Q: What does r2SCAN meta-GGA give for Ta at the Σ9 (114)[1-10] symmetric tilt grain boundary in bcc W (substituting for W, 2.35 solute atoms per nm²)?
A: The nearest-neighbour Ta–W spacing (minimum) is 2.71 Å, the Bader charge on the tantalum solute is 1.05 e and the normal expansion relative to the clean grain boundary is 0.02 Å.